Calculated properties

Compound, Symmetry, System, Theory, Result
ScNiRuGa, F-43m, 99Ru Mössbauer effect, r2SCAN, isomer shift at Ru nuclei with respect to a metallic Ru absorber -0.44 mm/s; ruthenium nuclear quadrupole coupling e²Qq 0.00 mm/s
Cs3Ru2Cl9, P6_3/mmc, 99Ru Mössbauer effect, r2SCAN+rVV10, isomer shift at Ru nuclei with respect to a metallic Ru absorber -0.60 mm/s; ruthenium nuclear quadrupole coupling e²Qq 1.36 mm/s; main component Vzz of the EFG tensor at Ru 17.6 ×10²¹ V/m²; EFG asymmetry parameter η at the Ru site 0.00